Simulation summary

Calculations on the band of the O-H stretch of hydrogen-bonded OH bonded to Si (the higher in wavenumber of 2 such; one mode per cell) at the reacting site before the step Zr-O-H* + HfCl4 → Zr-O-HfCl3* + HCl (earlier: ZrCl4 binds at O-H and loses Cl as HCl, then H2O replaces the grafted group's Cl with OH, releasing HCl (three times)) on Q³ α-cristobalite SiO2(101) surface (4.9 SiOH nm⁻²) (supercell cross-section 1.6 nm²) with rev-vdW-DF2 (remark: such values missed their lab check in r2SCAN+rVV10) yield a harmonic vibrational wavenumber ν̃ of 3232 1/cm.

With r2SCAN+rVV10, we obtain for the band of the rock of PH2 bonded to Ge (one mode per cell) at the reacting site after the step PH3(g) → PH2* + H* (at two bonded surface atoms (bare Ge and bare Ge)) on otherwise H-saturated Si(110) surface (supercell cross-section 1.3 nm²) (remark: the product may have lower forms) a harmonic vibrational wavenumber ν̃ of 681 1/cm and a harmonic vibrational frequency upon H-to-D isotopic substitution of 491 1/cm.

With rev-vdW-DF2, we obtain for the band of the Hf-O stretch of OH bonded to Hf and In (mixed with the In-O stretch of OH bonded to Hf and In; one mode per cell) at the reacting site after the step O-HfCl3* + H2O → O-HfCl2(OH)* + HCl (earlier: HfCl4 binds at O-H and loses Cl as HCl) on amorphous InGaZnO4 surface carrying 6.9 × 10¹⁴ OH/cm² (supercell cross-section 1.2 nm²) (remark: such values missed their lab check in r2SCAN+rVV10; one small patch, and a learned potential made the glass; other bonds also changed, which the equation doesn't show; the product may have lower forms; less sure, as it couples to atoms that were held) a harmonic vibrational wavenumber ν̃ of 344 1/cm.

Calculations on the band of the rock of CH3 bonded to Si (mixed with the antisymmetric Si-C stretch of CH3 bonded to Si; the 3rd highest in wavenumber of 3 such; 2 modes per cell) at the reacting site before the step O-SiMe3* + Al2Me6 → O-Al2Me5* + SiMe4 (earlier: SiMe3(NMe2) binds at O-H and loses NMe2 as HNMe2) on hydroxylated (0001) surface of α-Al2O3 at a bridging OH coverage of 15.3 nm⁻² (supercell cross-section 1.4 nm²) with PBEsol (remark: such values missed their lab check in r2SCAN+rVV10) yield an intensity-weighted centroid of the harmonic frequencies of 637 1/cm.

Calculations on the band of the antisymmetric C-H stretch of CH3 bonded to Al (2 modes per cell) at the reacting site before the step AlMe2* → AlMe* + Me* (earlier: AlMe3 monomer dissociates at its bond to Me) on adsorbate-free Ru(0001) (supercell cross-section 1.0 nm²) with r2SCAN+rVV10 (remark: such values missed their lab check in r2SCAN+rVV10; one Me had left the Al atom beforehand, which the equation doesn't show; other bonds also changed, which the equation doesn't show) yield an intensity-weighted centroid of the harmonic frequencies of 3091 1/cm, a Morse estimate of the anharmonic vibrational wave number of 2963 1/cm and a harmonic vibrational frequency upon H-to-D isotopic substitution of 2286 1/cm.

With r2SCAN+rVV10, we obtain for the band of the C-H stretch of CH3 bonded to N (the lower in wavenumber of 2 such; one mode per cell) at the reacting site after the step SiMe3(NMe2) → SiMe3* + NMe2* on W(110), with half a layer of O in threefold hollows (2×1) (1.1 nm² cell) (remark: such values missed their lab check in r2SCAN+rVV10; the product may have lower forms) a harmonic vibrational wavenumber ν̃ of 2785 1/cm, a Morse estimate of the anharmonic vibrational wave number of 2616 1/cm and a harmonic vibrational frequency upon H-to-D isotopic substitution of 2026 1/cm.

With PBEsol, we obtain for the band of the antisymmetric Si-N stretch of NH bonded to two Si (mixed with the Si-O stretch of OH bonded to Si; one mode per cell) at the reacting site before the step O-H* + HfCl4 → O-HfCl3* + HCl on β-Si3N4(0001) with 6.0 OH and 6.0 NH per nm² (1.5 nm² cell) (remark: such values missed their lab check in r2SCAN+rVV10) a harmonic vibrational wavenumber ν̃ of 932 1/cm.

Calculations on the band of the symmetric Mo-F stretch of F bonded to Mo (one mode per cell) at the reacting site after the step O-MoF5* + H2O → O-MoF4(OH)* + HF (earlier: MoF6 binds at O-H and loses F as HF) on hydroxylated m-HfO2(-111) surface (OH coverage: 2.3 nm⁻² terminal, 2.3 nm⁻² bridging) (supercell cross-section 1.3 nm²) with r2SCAN+rVV10 (remark: such values missed their lab check in r2SCAN+rVV10; other bonds also changed, which the equation doesn't show; the product may have lower forms) yield a harmonic vibrational wavenumber ν̃ of 678 1/cm and a harmonic vibrational frequency upon H-to-D isotopic substitution of 679 1/cm.

Calculations on the band of the Al-C stretch of CH3 bonded to Al (one mode per cell) at the reacting site after the step SiMe3* → SiMe2* + Me* (earlier: SiMe3(NMe2) dissociates at its bond to NMe2) on bare Al(111) (1.1 nm² cell) with rev-vdW-DF2 (remark: such values missed their lab check in r2SCAN+rVV10; the product may have lower forms) yield a harmonic vibrational wavenumber ν̃ of 581 1/cm.

With PBEsol, we obtain for the band of the umbrella of CH3 bonded to Mo and Si (mixed with the antisymmetric deformation of CH3 bonded to Mo and Si; 3 modes per cell) at the reacting site after the step SiMe3(NMe2) → SiMe3* + NMe2* on bare Mo(110) (1.1 nm² cell) (remark: such values missed their lab check in r2SCAN+rVV10; the product may have lower forms) an intensity-weighted centroid of the harmonic frequencies of 1281 1/cm.